{"formula": "oxygen vacancy (V_O) in amorphous InGaZnO4 quenched at 3 K/ps", "case": "mean across 5 O positions with 2 In/1 Ga/1 Zn coordination", "xc": "DFT-HSE06", "remark": "a learned potential made the glass; not checked against measurements", "lowest single-hop barrier (charge +2, the vacancy moves) [eV]": 0.54}
{"formula": "interstitial hydrogen in amorphous indium gallium zinc oxide (In:Ga:Zn = 1:1:2)", "case": "mean over 3 sites with 1 In + 1 Ga + 1 Zn around the hydroxyl's O", "xc": "DFT-HSE06", "remark": "a learned potential made the glass; not checked against measurements", "lowest single-hop barrier (charge +1, the proton moves to another O) [eV]": 0.65}
{"formula": "interstitial hydrogen in amorphous indium gallium zinc oxide (In:Ga:Zn = 3:1:1)", "case": "2-In environment, 10-site mean", "xc": "DFT-HSE06", "remark": "a learned potential made the glass; not checked against measurements; in r2SCAN it would probably ionise first at some sites", "lowest single-hop barrier (charge -1, H moves among the metals) [eV]": 0.65}
{"formula": "an O vacancy holding one H in amorphous Ga-Zn oxide (Ga:Zn = 1:5)", "case": "mean over 6 sites with 1 Ga + 3 Zn around the site", "xc": "DFT-HSE06", "remark": "a learned potential made the glass; not checked against measurements", "lowest single-hop barrier (charge +1, from H on metal to a hydroxyl) [eV]": 1.33}
{"formula": "H2_i molecule in a-In-Ga-Zn-O at an In:Ga:Zn atomic ratio of 2:1:2", "case": "averaged over sites neighbouring voids", "xc": "HSE06 (relaxed in HSE06)", "remark": "a learned potential made the glass; not checked against measurements", "lowest single-hop barrier (charge 0, from H2 to one H on metal and a hydroxyl) [eV]": 0.40, "lowest single-hop barrier (charge 0, H2 moves to another place) [eV]": 0.73}
{"formula": "an O vacancy holding two H in amorphous In-Ga-Zn oxide (In:Ga:Zn = 4:1:1)", "case": "mean over sites", "xc": "HSE06 (relaxed in HSE06)", "remark": "a learned potential made the glass; not checked against measurements; in r2SCAN it would probably ionise first at some sites", "lowest single-hop barrier (charge 0, H moves among the metals) [eV]": 0.91}
{"formula": "O vacancy holding one H in amorphous In-Ga oxide (In:Ga = 1:2)", "case": "averaged over 7 sites with neighbourhood 1 In + 2 Ga", "xc": "DFT-HSE06", "remark": "a learned potential made the glass; not checked against measurements", "lowest single-hop barrier (charge +1, from H on metal to a hydroxyl) [eV]": 1.22}
{"formula": "interstitial hydrogen in amorphous indium gallium zinc oxide (In:Ga:Zn = 1:4:1)", "case": "averaged over 8 sites with neighbourhood 1 Ga + 1 Zn", "xc": "DFT-HSE06", "remark": "a learned potential made the glass; not checked against measurements; in r2SCAN it would probably ionise first at some sites", "lowest single-hop barrier (charge -1, H moves among the metals) [eV]": 1.03}
{"formula": "interstitial H in amorphous In-Zn oxide (In:Zn = 1:1)", "case": "mean over sites", "xc": "DFT-r2SCAN", "remark": "a learned potential made the glass; not checked against measurements", "lowest single-hop barrier (charge +1, the proton moves to another O) [eV]": 0.69}
{"formula": "interstitial H in amorphous In-Ga-Zn oxide (In:Ga:Zn = 1:1:4)", "case": "mean over sites", "xc": "HSE06 (relaxed in HSE06)", "remark": "a learned potential made the glass; not checked against measurements; only 11 of 24 sites gave a value; in r2SCAN it would probably ionise first at some sites; a larger cell would probably lower r2SCAN's barrier at most sites", "lowest single-hop barrier (charge -1, from H on metal to a hydroxyl) [eV]": 1.16}
{"formula": "an O vacancy holding two H in amorphous In-Ga-Zn oxide (In:Ga:Zn = 3:2:1)", "case": "mean over sites", "xc": "HISS", "remark": "a learned potential made the glass; not checked against measurements; in r2SCAN it would probably ionise first at some sites; a larger cell would probably lower r2SCAN's barrier at some sites", "lowest single-hop barrier (charge 0, from two H on metals to H2) [eV]": 1.50}
{"formula": "substitutional hydrogen on an oxygen site, H_O, in amorphous indium gallium zinc oxide (In:Ga:Zn = 5:1:3)", "case": "site-averaged", "xc": "HSE06 (relaxed in HSE06)", "remark": "a learned potential made the glass; not checked against measurements; in r2SCAN it would probably ionise first at some sites", "lowest single-hop barrier (charge +1, H moves among the metals) [eV]": 1.79, "lowest single-hop barrier (charge +1, from H on metal to a hydroxyl) [eV]": 1.32}
{"formula": "O vacancy holding two H in amorphous In-Ga-Zn oxide (In:Ga:Zn = 10:1:1)", "case": "site-averaged", "xc": "DFT-HSE06", "remark": "a learned potential made the glass; not checked against measurements; a larger cell would probably lower r2SCAN's barrier at most sites", "lowest single-hop barrier (charge 0, from two H on metals to H2) [eV]": 1.34}
{"formula": "interstitial hydrogen in amorphous indium gallium zinc oxide (In:Ga:Zn = 2:2:1)", "case": "averaged over 3 sites with neighbourhood 1 In + 1 Zn", "xc": "DFT-HSE06", "remark": "a learned potential made the glass; not checked against measurements; in r2SCAN it would probably ionise first at some sites", "lowest single-hop barrier (charge -1, H moves among the metals) [eV]": 0.55}
{"formula": "interstitial hydrogen in amorphous indium gallium zinc oxide (In:Ga:Zn = 2:1:3)", "case": "site-averaged", "xc": "DD-PBE0", "remark": "a learned potential made the glass; not checked against measurements", "lowest single-hop barrier (charge +1, the proton moves to another O) [eV]": 0.56}
{"formula": "hydrogen interstitial defect in a-In-Ga-O, In/Ga = 2/1", "case": "2-In environment, 12-site mean", "xc": "DFT-HSE06", "remark": "a learned potential made the glass; not checked against measurements; in r2SCAN it would probably ionise first at some sites", "lowest single-hop barrier (charge -1, H moves among the metals) [eV]": 0.85}
{"formula": "O vacancy holding one H in amorphous Ga-Zn oxide (Ga:Zn = 1:1)", "case": "site-averaged", "xc": "DD-PBE0", "remark": "a learned potential made the glass; not checked against measurements", "lowest single-hop barrier (charge +1, from H on metal to a hydroxyl) [eV]": 1.55, "lowest single-hop barrier (charge +1, H moves among the metals) [eV]": 1.95}
{"formula": "V_O in a-In-Zn-O (In:Zn = 1:2)", "case": "site-averaged", "xc": "HSE06 (relaxed in HSE06)", "remark": "a learned potential made the glass; not checked against measurements", "lowest single-hop barrier (charge +2, the vacancy moves) [eV]": 0.47}
{"formula": "doubly H-occupied O vacancy in amorphous indium zinc oxide (In/Zn = 1/5)", "case": "site-averaged", "xc": "DFT-HSE06", "remark": "a learned potential made the glass; not checked against measurements; in r2SCAN it would probably ionise first at some sites", "lowest single-hop barrier (charge 0, H moves among the metals) [eV]": 0.93}
{"formula": "an O vacancy in amorphous In-Zn oxide (In:Zn = 1:3)", "case": "mean over sites", "xc": "HISS", "remark": "a learned potential made the glass; not checked against measurements", "lowest single-hop barrier (charge +2, the vacancy moves) [eV]": 0.62}
{"formula": "interstitial hydrogen in amorphous indium gallium zinc oxide (In:Ga:Zn = 5:1:6)", "case": "averaged over 5 sites with neighbourhood 1 In + 1 Zn", "xc": "DFT-HSE06", "remark": "a learned potential made the glass; not checked against measurements; in r2SCAN it would probably ionise first at some sites", "lowest single-hop barrier (charge -1, H moves among the metals) [eV]": 0.62}
{"formula": "interstitial hydrogen in amorphous indium gallium zinc oxide (In:Ga:Zn = 1:3:2)", "case": "site-averaged", "xc": "HSE06 (relaxed in HSE06)", "remark": "a learned potential made the glass; not checked against measurements; in r2SCAN it would probably ionise first at some sites", "lowest single-hop barrier (charge -1, H moves among the metals) [eV]": 0.78}
{"formula": "V_O defect in amorphous In-Ga-Zn oxide, In/Ga/Zn = 3/1/2", "case": "site-averaged (4 sites), O site coordinated by 3 In + 1 Zn", "xc": "DFT-HSE06", "remark": "a learned potential made the glass; not checked against measurements", "lowest single-hop barrier (charge +2, the vacancy moves) [eV]": 0.36}
{"formula": "O vacancy holding two H in amorphous In-Ga-Zn oxide (In:Ga:Zn = 2:3:1)", "case": "site-averaged", "xc": "HISS", "remark": "a learned potential made the glass; not checked against measurements", "lowest single-hop barrier (charge 0, from two H on metals to one H on metal and a hydroxyl) [eV]": 1.67}